{"compound": "initially bare Si(111), with adatoms and rest atoms (2×2), then modified (added H: 2.6 per nm²)", "system": "recoil ejection of SiH from the surface, kick along the outward normal to the group SiH as a whole, which has 3 Si-Si bonds to the surface and whose Si lies 2.86 Å below the highest atom, 1.54 nm² cell at 0 K, one trajectory after a recoil of 8.937 eV", "method": "r²SCAN molecular dynamics", "force pulling the SiH back (at 107.41 fs) [eV/Å]": 0.12}